First-principles data

formula, case, functional, remark, result
dissociation of adsorbed CH2CCHCCH2 into adsorbed CH2CCHCCH and H on the Ni/Si-terminated NiSi(111) surface, -, optB88-vdW//rev-vdW-DF2, not checked against measurements, reaction energy with each species adsorbed separately -0.24 eV
the reaction SiCl4* → SiCl3* + Cl* on Co(0001), -, RPBE//rev-vdW-DF2, not checked against measurements, reaction energy with each species adsorbed separately -0.99 eV
reaction Ir(cod)* → Ir* + cod* on Al/Ir-terminated IrAl(110), "cod: 1,5-cyclooctadiene", RPBE//rev-vdW-DF2, this method puts whole depositions too far uphill, reaction energy with each species adsorbed separately 1.78 eV
Si36N22C28H54 model of a-SiCN:H at 39 at% H, "reaction Si-C + H2O → Si-OH + H-C of one molecule with one Si-C bond, average of 3 typical bonds", r²SCAN on r²SCAN+rVV10 geometries, the same calculation in r2SCAN+rVV10 missed its lab check on reaction energies; the glass is a bond-switching model, reaction energy relative to the gas-phase molecule and the pristine glass (negative = exothermic) 0.73 eV
dissociation of (CH3)3CNH* into (CH3)3CN* and H* on Si-terminated hexagonal MoSi2(10-11), -, optB88-vdW//rev-vdW-DF2, not checked against measurements, reaction energy with each species adsorbed separately -0.04 eV
bare TiN(100), "reaction Mo(PhEt)2 → C16H19Mo* + H* (by C-H scission, on the surface's metal atoms; Mo(PhEt)2 = bis(ethylbenzene)molybdenum), 1.16 nm² cell", r²SCAN+rVV10, not checked against measurements; a structure isn't fully relaxed, "reaction energy before product desorption, relative to the separated reactants -0.21 eV"
bare W(110) slab, "reaction [C6H5N]H* + Ta(NMe2)5 → [C6H5N]Ta(NMe2)4* + HNMe2 (Ta(NMe2)5 = pentakis(dimethylamido)tantalum) at a full inhibitor layer of aniline (bound by aniline → C6H6N* + ½ H2; 2.0 per nm²), slab cell with a surface area of 1.48 nm²", r²SCAN+rVV10, not checked against measurements, "reaction energy before product desorption, relative to the separated reactants -0.79 eV; ΔE, separated reactants → separated products -0.69 eV"
reaction Rh(Cp)* + O* → Rh(cyclo[CCHCHCHCH])* + OH* on Rh(211), -, RPBE//rev-vdW-DF2, this method puts whole depositions too far uphill, reaction energy with each species adsorbed separately 0.22 eV
bare Cu(111), "reaction Hf(NMe2)4 → Hf(NMe2)3* + NMe2* (Hf(NMe2)4 = tetrakis(dimethylamido)hafnium) at a full inhibitor layer of methanethiol (bound by MeSH → CH3S* + ½ H2; 6.1 per nm²), 1.48 nm² cell", optB88-vdW//r²SCAN+rVV10, "not checked against measurements; a product has no bond to the surface, and might desorb; a surface atom is drawn up, over an unknown barrier; other bonds change too", "reaction energy before product desorption, relative to the separated reactants 0.68 eV"
amorphous Si3N4 surface with 4.3 NH2 nm⁻² and 4.3 NH nm⁻², "reaction N-H* + SiH3Cl → N-SiH2Cl* + H2, slab cell with a surface area of 1.16 nm²", rev-vdW-DF2//r²SCAN+rVV10, not checked against measurements; its edge-sharing tetrahedra may be unusually reactive; one patch of a glass that a learned potential made; other bonds change too; the slab has a lower form, "reaction energy before product desorption, relative to the separated reactants -1.14 eV; ΔE, separated reactants → separated products -1.04 eV; by-product desorption energy 0.10 eV"
HfSiO4 glass, "reaction Hf-O + NH3 → Hf-NH2 + H-O of one molecule with one Hf-O bond, average of 3 typical bonds", PBE0-D3(BJ) on r²SCAN+rVV10 geometries, the same calculation in r2SCAN+rVV10 missed its lab check on reaction energies; a learned potential made the glass; the search is unsure in glasses with a metal; at some sites the attacked bond doesn't fully break, reaction energy relative to the gas-phase molecule and the pristine glass (negative = exothermic) 0.78 eV
the reaction NH3* + Br* → NH2* + HBr* on Al-terminated Al3Ta(110), -, RPBE//rev-vdW-DF2, not checked against measurements, reaction energy with each species adsorbed separately 1.12 eV